First-principles data

HSEsol run on LaNb3O9 (Pna21) finished: calculated minimum direct band gap = 3.72 eV, D_calc = 6.07 g cm⁻³, energy above the convex hull of competing phases = -5 meV atom⁻¹
HSE06 hybrid DFT run on SnSe2 (P63mc) finished: calculated minimum direct band gap = 0.84 eV, calculated SOC-corrected band gap = 0.74 eV; vs experimental value: SnSe2 (CdI2 type (C6), P-3m1): smallest direct gap = 1.62 eV (direct transition, optical absorption); SnSe2 (phase not stated): band gap = 1.0 eV (single crystal, indirect, forbidden transitions, optical absorption)
HSE06 hybrid DFT run on Cs2CuVTe4 (Fddd) finished: calculated minimum direct band gap = 1.64 eV, calculated SOC-corrected band gap = 1.34 eV
HSE06 hybrid DFT run on In2O3 (C2/m) finished: calculated minimum direct band gap = 2.63 eV, D_calc = 7.01 g cm⁻³; vs experimental value: In2O3 (cubic, Ia-3): band gap = 2.8 eV, density = 7.18 g/cm³ (298 K)